Computed values

Ba2TlPCl2 (space group No. 187) by mBJ → theoretical widest gap in the density of states around EF 1.459 eV, theoretical ε(lowest unoccupied) − ε(highest occupied) 1.459 eV
Lu2ScAlO6 (space group No. 12), Lu_Al^0, calculated in a cell of 40 atoms by hybrid DFT (HSE06) → theoretical widest gap in the density of states around EF 5.249 eV, theoretical ε(lowest unoccupied) − ε(highest occupied) 5.249 eV